DFT results

* Be₂Si₂N₃Sb [C2]: optPBE-vdW hole mass (harmonic mean over directions) 0.697 m_e
* Cr₂Co [Fd3̄m]: r2SCAN+rVV10 (remark: doubtful: the average over energy may be far from the value at the Fermi level itself, and can even change the other way) density of states within about 0.2 eV of the Fermi level 0.923 states/eV per atom
* ScRhCuAl [F4̄3m]: DFT-LDA energy of formation -0.7 eV/atom
* Zn₃S₂Se [Pmn2₁]: DFT (PBEsol) (remark: without LO-TO splitting) top optical phonon 334 cm-1